Crystal; Symmetry; Case; Functional; Remark; Energy relative to the C2/m order with 100% unlike pairs [meV/atom]
K4AgAuP2; C2/m; C2/m chemical order, 33% hetero-pairs; PBE; doubtful: it includes the strain energy of another functional's geometry; 1.022